First-principles data

orthorhombic Mn5B6 (Cmmm), (1 0 1) slab | r²SCAN | surface energy: 2.4 J/m2